{"compound": "BaPdO3", "space_group": "P63cm", "method": "DFT (r2SCAN)", "mean electron effective mass [electron masses]": 2.10}
{"compound": "tetragonal SrHgBr₄", "space_group": "I4₁/a", "method": "r2SCAN+rVV10", "mean electron effective mass [electron masses]": 0.37}
{"compound": "CsNbB2O6", "space_group": "Pmn21", "method": "DFT (r2SCAN)", "mean electron effective mass [electron masses]": 1.10}
{"compound": "CsCl-type TlI", "method": "r2SCAN+rVV10", "mean electron effective mass [electron masses]": 0.35}
{"compound": "triclinic C₁₃H₁₉Cl₂NO", "space_group": "P1̄", "method": "r2SCAN+rVV10", "mean electron effective mass [electron masses]": 12.00}
{"compound": "C5H10BrN3O", "space_group": "P-1", "method": "r2SCAN+rVV10", "mean electron effective mass [electron masses]": 2.50}
{"compound": "orthorhombic Sr₂MgBiP", "space_group": "Cmc2₁", "method": "r2SCAN+rVV10", "mean electron effective mass [electron masses]": 0.36}
{"compound": "alpha-Cu₃(AsO₄)₂", "space_group": "P2₁/c", "method": "DFT (r2SCAN)", "mean electron effective mass [electron masses]": 12.00}
{"compound": "triclinic C₁₀H₉F₂N₃O", "space_group": "P1̄", "method": "r2SCAN+rVV10", "mean electron effective mass [electron masses]": 5.70}
{"compound": "tetragonal Li₂PrNpO₂Se₂", "space_group": "P4mm", "method": "DFT (r2SCAN)", "mean electron effective mass [electron masses]": 0.49}
{"compound": "monoclinic NiMn₄O₈", "space_group": "C2/m", "method": "r2SCAN+U", "mean electron effective mass [electron masses]": 2.10}
{"compound": "Tl3AsS4", "space_group": "Pnma", "method": "r2SCAN+rVV10", "mean electron effective mass [electron masses]": 1.50}
{"compound": "monoclinic Rb₂NpO₂Cl₄", "space_group": "C2/m", "method": "r2SCAN+rVV10", "mean electron effective mass [electron masses]": 7.00}
{"compound": "tetragonal CsCdBr₂F", "space_group": "P4/mmm", "method": "r2SCAN+rVV10", "mean electron effective mass [electron masses]": 0.28}
{"compound": "NaUI4Cl2", "space_group": "C2", "method": "r2SCAN+U", "mean electron effective mass [electron masses]": 17.00}
{"compound": "francisite-type BiCu₃O₂(SeO₃)₂I", "method": "r2SCAN+rVV10", "mean electron effective mass [electron masses]": 1.60}